First-principles data

- amorphous InGaZnO₄ with a low mass density of 4.75 g cm⁻³, In atom (bonded to 5 O; 3.52 Å from the defect) at an O vacancy (charge 0; the missing O was bonded to 2 In and 1 Ga; nearest metals In at 1.5 Å, Ga at 1.9 Å, Zn at 3.0 Å, In at 3.1 Å and Ga at 3.4 Å): DFT-r2SCAN (remark: not checked against measurements; a learned potential made the glass; includes a lasting rearrangement of the glass; with the core hole its sign may differ) In 1s BE shift (initial state only) vs. mean In BE of the defect-free film 0.15 eV, In 1s binding energy shift without final-state effects, relative to the same atom in the absence of the defect 0.30 eV